| crystal | system | theory | V charge in Knizia's intrinsic atomic orbital scheme [e] | ⟨q_IAO⟩ of the F ligands [e] | IAO charge on the oxo ligand [e] | average OH ligand charge (IAO) [e] | maximum hydrogen IAO charge [e] | electron spin population at the vanadium centre |
|---|---|---|---|---|---|---|---|---|
| [VOF2(OH)2]²⁻ in aqueous solution | distorted trigonal bipyramidal, doublet | ωB97M-V/SMD//B3LYP-D4 with no outer waters | 1.46 | -0.72 | -0.79 | -0.62 | 0.367 | 1.06 |